Crystal; Symmetry; Theory; Result
MnAg2Zn4; #65; r²SCAN; net spin moment 0.55 μB/atom
TiSbS4; C2/m; r2SCAN+rVV10; "minimum titanium–sulfur bond distance d_min 2.44 Å; minimum antimony–sulfur bond distance d_min 2.56 Å"